DFT results

When Mg<sub>2</sub>Cd<sub>2</sub>Se<sub>3</sub>Te (P3m1, #156) (biaxial ε<sub>∥</sub> = +1.2%, (0001) plane) is calculated with SevenNet-0+D3(BJ) (machine-learned potential), the E<sub>strained</sub> − E<sub>unstrained</sub> is 1.832 meV per atom and the average in-plane stress (tensile positive) is 0.832 GPa.